Calculated properties

We ran rev-vdW-DF2 on CH$_{3}$C(CH)NH$_{2}$(ads) on Co(0001) (remark: this method missed its lab check) and found that its formation energy (against CH4(g), NH3(g) and H2(g)) is 2.08 eV.